Computed values

## lead silicide (Pb3Si5) (space group I-42m, #121)
DFT (LDA) results
remark: without LO-TO splitting
top zone-centre optical mode: 444 cm⁻¹

## HgS4Te2Zn5 (space group R3, #146)
HISS results
remark: without LO-TO splitting
top zone-centre optical mode: 320 cm⁻¹

## sodium tantalum sulfide (Na3TaS4) (space group P-43m, #215)
SOGGA results
remark: without LO-TO splitting
top zone-centre optical mode: 430 cm⁻¹

## B2GaNSb2 (space group P3m1, #156)
PET-OMAD-S (machine-learned potential) results
remark: without LO-TO splitting
top zone-centre optical mode: 852 cm⁻¹

## Al4In2P3Sb3 (space group P3m1, #156), (11-20) in-plane biaxial strain of -1%
MACE-MPA-0 (machine-learned potential) results
remark: without LO-TO splitting
top zone-centre optical mode: 417 cm⁻¹

## cubic Mn2RuSn (space group F-43m, #216)
DFT (PBEsol) results
remark: doubtful: the cells may be in different spin or electronic states, so their differences needn't come from the stated change; without LO-TO splitting
top zone-centre optical mode: 239 cm⁻¹

## potassium scandium chloride (K3ScCl6) (space group R-3, #148)
DFT (PBEsol) results
remark: without LO-TO splitting
top zone-centre optical mode: 286 cm⁻¹

## ordered ZnS0.5Te0.5 (space group P3m1, #156), uniaxial [11-20] strain of +3%
PBE0-1/3 results
remark: without LO-TO splitting
top zone-centre optical mode: 330 cm⁻¹